Computed values

ordered Cd0.2Zn0.8Se (I-4m2) by DFT (LDA) -> cell volume per atom 22.7 Å^3/atom